Simulation summary

## triclinic EuMo6S8 (001), top layer half a plane of Eu, then S
r2SCAN results
γ_surf: 0.59 J/m^2